First-principles data

Within r2SCAN+rVV10, the HgC<sub>4</sub>N<sub>3</sub>H<sub>5</sub>Cl<sub>2</sub>(011) surface (P2<sub>1</sub>/m, monoclinic) (terminated by H over NH<sub>2</sub>, HCl (out of HCl<sub>2</sub>) and C<sub>3</sub>N, from the bulk band edges) is found to have an ionization potential (IP) of 5.9 eV.